Calculated properties

Compound & Case & Method & Remark & ¹¹⁵In quadrupolar coupling constant C_Q [MHz] \\
\hline
low-density a-InGaZnO4 (ρ = 5.24 g/cm³) & In atom (bonded to 4 O; 3.37 Å from the defect) at interstitial H (charge -1; as H on metal; nearest metals Zn at 1.7 Å, Zn at 1.8 Å, In at 3.1 Å, In at 3.4 Å and Zn at 3.7 Å) & HSE06 on r2SCAN geometries & such values missed their lab check, which had only other elements; a learned potential made the glass; the structure isn't a minimum in HSE06; usually not the lowest form at this charge; includes a lasting rearrangement of the glass & -353 \\